At the r2SCAN+rVV10 level, AlN (wurtzite), Be content 25% and Sn content 25% of cation sites (stress-free, one quasi-random Al24Be12Sn12N48 cell, single domain) (remark: this method missed its lab check) shows a piezoelectric constant d33 of 7.0 pm/V, a piezoelectric constant d31 of -2.9 pm/V, a piezoelectric constant d15 of -2.4 pm/V and a piezoelectric constant d33,f of a clamped film (along c) of 5.06 pm/V. According to DFT-HSE06, polar orthorhombic HfO2 (Pca2₁) with N on 9.38% of anion sites, charge-compensated by vacancies on 4.69% of O sites (stress-free, Hf32O55N6 cell, single domain, axis 1 the long one and 3 along the polarization as counted from fluorite) (remark: not checked against measurements; the polar phase is strongly distorted) has a piezoelectric constant d33 of 0.6 pm/V, a piezoelectric constant d31 of -2.5 pm/V, a piezoelectric constant d32 of -1.5 pm/V, a piezoelectric constant d15 of -0.8 pm/V, a piezoelectric constant d24 of 7.8 pm/V and a piezoelectric constant d33,f of a clamped film (along c) of -0.48 pm/V. According to DFT-HSE06, defective WZ Zn0.67Mg0.33O with an uncompensated vacancy fraction of 6.25% on the O sublattice (stress-free, one quasi-random Zn32Mg16O45 cell, single domain) (remark: the same calculation in r2SCAN+rVV10 missed its lab check) has a piezoelectric constant d33 of 11.4 pm/V, a piezoelectric constant d31 of -5.0 pm/V, a piezoelectric constant d15 of -6.6 pm/V and a piezoelectric constant d33,f of a clamped film (along c) of 6.65 pm/V. At the DFT-r2SCAN level, polar orthorhombic (Pca21) HfO2 with Al on 12.5% of the cation sites and compensating vacancies on 3.12% of the O sites, with the dopants filling adjacent cation planes in turn, normal to the polar phase's a axis (stress-free, Hf28Al4O62 cell, single domain, axis 1 the long one and 3 along the polarization as counted from fluorite) (remark: not checked against measurements; the polar phase is strongly distorted; uncertain, as one strain is very soft) shows a piezoelectric constant d33 of -4.3 pm/V, a piezoelectric constant d31 of -10.1 pm/V, a piezoelectric constant d32 of 0.0 pm/V, a piezoelectric constant d15 of -7.2 pm/V and a piezoelectric constant d24 of 6.6 pm/V. At the DFT (LDA) level, wurtzite Al0.67Sc0.33N with substitutional Zn (2.08% of cations) and substitutional O (2.08% of anions) (stress-free, one quasi-random Al31Sc16ZnN47O cell, single domain) (remark: the same calculation in r2SCAN+rVV10 missed its lab check) shows a piezoelectric constant d33 of 41.4 pm/V, a piezoelectric constant d31 of -14.3 pm/V, a piezoelectric constant d15 of -2.7 pm/V and a piezoelectric constant d33,f of a clamped film (along c) of 18.27 pm/V. At the DFT-HSE06 level, polar orthorhombic ZrO2 (Pca2₁) with N on 6.25% of anion sites, charge-compensated by vacancies on 3.12% of O sites (stress-free, Zr32O58N4 cell, single domain, axis 1 the long one and 3 along the polarization as counted from fluorite) (remark: not checked against measurements; the polar phase is strongly distorted; a more distorted form of the stress-free polar phase is lower) shows a piezoelectric constant d33 of 0.5 pm/V, a piezoelectric constant d31 of -1.6 pm/V, a piezoelectric constant d32 of -1.6 pm/V, a piezoelectric constant d15 of 0.7 pm/V, a piezoelectric constant d24 of 12.5 pm/V and a piezoelectric constant d33,f of a clamped film (along c) of -0.42 pm/V. According to r2SCAN+rVV10, polar orthorhombic (Pca21) ZrO2 with Se on 1.56% of the anion sites (stress-free, Zr32O63Se cell, single domain, axis 1 the long one and 3 along the polarization as counted from fluorite) (remark: not checked against measurements) has a piezoelectric constant d33 of -2.8 pm/V, a piezoelectric constant d31 of -2.5 pm/V, a piezoelectric constant d32 of -3.4 pm/V, a piezoelectric constant d15 of -3.1 pm/V, a piezoelectric constant d24 of 9.2 pm/V and a piezoelectric constant d33,f of a clamped film (along c) of -4.73 pm/V. At the DFT-r2SCAN level, Ca-substituted wurtzite AlN, 18.8% on cation sites, with 6.25% of N sites vacant to compensate (stress-free, one quasi-random Al39Ca9N45 cell, single domain) (remark: the same calculation in r2SCAN+rVV10 missed its lab check) shows a piezoelectric constant d33 of 8.2 pm/V, a piezoelectric constant d31 of -3.4 pm/V, a piezoelectric constant d15 of -3.4 pm/V and a piezoelectric constant d33,f of a clamped film (along c) of 5.39 pm/V. According to DFT-r2SCAN, Ba-doped polar orthorhombic Hf0.5Zr0.5O2 (Pca2₁) with Ba on 6.25% of cation sites and charge-compensating vacancies on 3.12% of O sites (stress-free, one quasi-random Hf15Zr15Ba2O62 cell, single domain, axis 1 the long one and 3 along the polarization as counted from fluorite) (remark: not checked against measurements) has a piezoelectric constant d33 of -2.0 pm/V, a piezoelectric constant d31 of -3.4 pm/V, a piezoelectric constant d32 of -4.5 pm/V, a piezoelectric constant d15 of -5.7 pm/V, a piezoelectric constant d24 of 5.5 pm/V and a piezoelectric constant d33,f of a clamped film (along c) of -4.30 pm/V. At the DFT-PBEsol level, Nd-doped polar orthorhombic HfO2 (Pca2₁) with Nd on 18.8% of cation sites and charge-compensating vacancies on 4.69% of O sites (stress-free, one quasi-random Hf26Nd6O61 cell, single domain, axis 1 the long one and 3 along the polarization as counted from fluorite) (remark: not checked against measurements; the polar phase is strongly distorted) shows a piezoelectric constant d33 of -1.5 pm/V, a piezoelectric constant d31 of -1.6 pm/V, a piezoelectric constant d32 of -0.5 pm/V, a piezoelectric constant d15 of 1.9 pm/V, a piezoelectric constant d24 of 6.0 pm/V and a piezoelectric constant d33,f of a clamped film (along c) of -2.25 pm/V. At the DFT-HSE06 level, wurtzite AlN alloyed with Sb at 4.17% of the cation sites (stress-free, one quasi-random Al46Sb2N48 cell, single domain) (remark: the same calculation in r2SCAN+rVV10 missed its lab check) shows a piezoelectric constant d33 of 4.1 pm/V, a piezoelectric constant d31 of -1.8 pm/V, a piezoelectric constant d15 of -1.9 pm/V and a piezoelectric constant d33,f of a clamped film (along c) of 3.07 pm/V. According to DFT-PBEsol, Al0.75Sc0.25N (wurtzite), Zr content 12.5% of cation sites, compensating cation vacancies 4.17% of cation sites (stress-free, one quasi-random Al28Sc12Zr6N48 cell, single domain) (remark: the same calculation in r2SCAN+rVV10 missed its lab check) has a piezoelectric constant d33 of 36.6 pm/V, a piezoelectric constant d31 of -12.3 pm/V, a piezoelectric constant d15 of -1.7 pm/V and a piezoelectric constant d33,f of a clamped film (along c) of 18.88 pm/V. At the DFT (LDA) level, La-doped polar orthorhombic HfO2 (Pca2₁) with La on 6.25% of cation sites and charge-compensating vacancies on 1.56% of O sites (stress-free, one quasi-random Hf30La2O63 cell, single domain, axis 1 the long one and 3 along the polarization as counted from fluorite) (remark: not checked against measurements) shows a piezoelectric constant d33 of -2.9 pm/V, a piezoelectric constant d31 of -1.5 pm/V, a piezoelectric constant d32 of -2.1 pm/V, a piezoelectric constant d15 of -2.1 pm/V, a piezoelectric constant d24 of 7.2 pm/V and a piezoelectric constant d33,f of a clamped film (along c) of -4.16 pm/V. According to r2SCAN+rVV10, wurtzite AlN with Zn on 12.5% of the cation sites and Si on 12.5% of the cation sites (stress-free, one quasi-random Al36Zn6Si6N48 cell, single domain) (remark: this method missed its lab check) has a piezoelectric constant d33 of 4.4 pm/V, a piezoelectric constant d31 of -1.9 pm/V, a piezoelectric constant d15 of -2.9 pm/V and a piezoelectric constant d33,f of a clamped film (along c) of 3.32 pm/V. According to r2SCAN+rVV10, ZnO (wurtzite), Li content 8.33% and Al content 8.33% of cation sites (stress-free, one quasi-random Zn40Li4Al4O48 cell, single domain) (remark: this method missed its lab check) has a piezoelectric constant d33 of 13.3 pm/V, a piezoelectric constant d31 of -6.4 pm/V, a piezoelectric constant d15 of -13.1 pm/V and a piezoelectric constant d33,f of a clamped film (along c) of 6.60 pm/V. At the r2SCAN+rVV10 level, AlN (wurtzite), Ca content 12.5% and Ti content 12.5% of cation sites (stress-free, one quasi-random Al36Ca6Ti6N48 cell, single domain) (remark: this method missed its lab check) shows a piezoelectric constant d33 of 9.5 pm/V, a piezoelectric constant d31 of -3.6 pm/V, a piezoelectric constant d15 of -3.0 pm/V and a piezoelectric constant d33,f of a clamped film (along c) of 6.31 pm/V.